Simulation summary

With PBE0-D3(BJ), we obtain for the gas-phase reaction InH2(NEt2) → InH(NEt2) + H an interatomic distance from indium to the hydrogen atom of the leaving ligand in the reactant of 1.719 angstrom, a total Mayer-Wiberg bond order to the leaving ligand of 0.93, a relaxed force constant (1/compliance constant) of the scissile bond of 191 N/m, a QTAIM charge of the leaving ligand in the reactant of -0.36 e and a vertical bond dissociation energy, electronic energy only of 305 kJ mol⁻¹. Calculations on the reaction NbH3Cp2* → NbH3(cyclo[CCHCHCHCH])(Cp)* + H* on Si-terminated NbSi2(10-12) with r2SCAN+rVV10//rev-vdW-DF2 (remark: this method puts whole depositions too far uphill) yield a ΔE of reaction with adsorbates at infinite separation of -0.92 eV. Calculations on the carbon-fluorine pair (CAl–FO) in sapphire (aluminium oxide) (charge +2, atom: C with 3 O at 1.30 to 1.31 Å, part of the defect) with r2SCAN meta-GGA yield a ground-state Bader charge of C of 2.31 e. With r2SCAN+rVV10, we obtain for a 5-atom Ti cluster on monolayer MoS2 (lowest flat-lying form) a closest Ti···Ti contact within the cluster of 2.76 angstrom, a closest contact with a surface S atom of 2.25 angstrom, a qB(cluster) of 4.58 e, a Hirshfeld-partitioned net spin moment on the supported cluster of 0.0 Bohr magnetons and an adhesion energy relative to the free cluster frozen in its supported geometry (positive = bound) of 10.60 eV.